We ran MACE-MPA-0 (machine-learned potential) on AlCu$_{2}$GaS$_{4}$ (Ama2) and found that its volume is 19.1 A^3/atom.
When FeHfNi$_{6}$ (P4/mmm) (uniaxially strained by +2% along [001]) is calculated with DFT (PBEsol), the mean transverse normal strain is -0.715 %.
When Ga$_{3}$Rh$_{4}$Sc (R$\bar{3}$m) is calculated with DFT-LDA, the volume is 13.7 A^3/atom.
Experimentally, Ba2F6Ni (I4/mmm) has an ordered moment of 1.9 μB (tetragonal, for Ni, 4.2 K). We ran mBEEF on Ba$_{2}$F$_{6}$Ni (I4/mmm) and found that its largest local spin magnetic moment μ$_{spin}$ is 1.779 Bohr magnetons.
When Ti2GeN (P63/mmc) is calculated with SevenNet-l3i5 (machine-learned potential), the heat of formation is -1.31 eV per atom.
When Co$_{5}$Ni$_{4}$Ti (P4/mmm) is calculated with PET-OMat-S (machine-learned potential), the volume is 11.4 A^3/atom.
We ran rMS-RPBEl on GaGeBi2 (Fm-3m) and found that its heat of formation is 0.19 eV per atom.
When AlCoCuMn (F$\bar{4}$3m) is calculated with HSE06 hybrid DFT, the B$_{0}$ is 116 GPa.
When Ca$_{6}$HfS$_{8}$ (Fm$\bar{3}$m) (uniaxially strained by -1.5% along [111]) is calculated with HSE06 hybrid DFT, the m$_{e}$* is 0.54 m_e.
We ran DFT (PBEsol) on Mo$_{5}$V (Cmmm) and found that its DOS within ~0.2 eV of E$_{F}$ is 0.542 states/eV per atom, its Voigt–Reuss–Hill shear modulus is 117.6 GPa, its Young's modulus (Voigt–Reuss–Hill average) is 307.8 GPa, its polycrystalline Poisson's ratio ν (Hill average) is 0.308, its polycrystalline longitudinal sound velocity is 6.568 km/s and its polycrystalline transverse sound velocity is 3.457 km/s.
We ran DFT (PBEsol) on Ba$_{5}$C$_{6}$Y (C2/m) (pressure: 2 GPa) (remark: doubtful: the result may have an error that comes from the set-up or the analysis) and found that its longest center-to-vertex distance in the Ba coordination polyhedron is 3.066 Å.
We ran WC on CaF$_{6}$Sn (Fm$\bar{3}$m) and found that its theoretical band-gap energy is 5.49 eV.